Simulation summary

Calculations on Rb2H2SSe (Pm) with optB88-vdW yield an enthalpy of formation of -0.9 eV per atom.